Calculated properties

RPBE//rev-vdW-DF2 predicts that the reaction C2H5* → C2H4* + H* on Ru(10-11) (remark: not checked against measurements) has a reaction energy (each species adsorbed separately) of -0.31 eV.